When V_N + H near the Al₂SiO₅/GaN(0001) interface (d = 0.8 Å into GaN, interface 2: N-polar GaN(0001̄)/Al₂SiO₅) is calculated with r²SCAN (remark: one site in one model; includes a wider rearrangement of the stack; its depth differs with its charge; not checked against measurements), the dissociation energy to interstitial H 5.1 Å inside the GaN, Fermi level at the bottom of the GaN conduction band is 2.36 eV.